Calculated properties

monoclinic AgCrO4 (C2/c, no. 15)
functional: r²SCAN+U
net spin moment: 0.00 μB per atom

orthorhombic MgBeTe2 (Pna21, no. 33)
functional: r2SCAN meta-GGA
net spin moment: 0.00 μB per atom